polar orthorhombic (Pca21) Hf0.5Zr0.5O2 with Sm on 18.8% of the cation sites and compensating vacancies on 4.69% of the O sites, stress-free, one quasi-random Hf13Zr13Sm6O61 cell by HSE06 (remark: not checked against measurements; the polar phase is strongly distorted; a more distorted form of the stress-free polar phase is lower) -> lattice constant a 5.277 Å, lattice constant b 5.157 Å, lattice constant c 5.171 Å
rutile TiO₂ with 4 O replaced by F and 1 titanium vacancy in a supercell of 8 formula units, most stable configuration found, fully relaxed, C2/m symmetry, ideal rutile axes, a ≤ b by PBEsol (remark: not checked against measurements) -> lattice constant a 4.621 Å, lattice constant b 4.621 Å, lattice constant c 2.952 Å, volume per formula unit 31.51 Å³, largest deviation of a cell angle from 90° 0.4 degrees